Computed values

NbMoTe4 (space group Pm, No. 6) / r²SCAN+rVV10 / stiffness matrix element C46: 3.5 GPa
Zr7Ir2Te2 (space group Imm2, No. 44) / r²SCAN / product of resistivity and electron mean free path along the least favourable axis: 44.0 ×10⁻¹⁶ Ω m²
Ba3PAt2 (space group C2/m, No. 12) / r²SCAN+rVV10 / calculated band gap: 0.0 eV
Tl2WOCl5 (space group I4mm, No. 107) / r²SCAN+U+rVV10 / splitting between the top valence band and the next same-spin band: 0.66 eV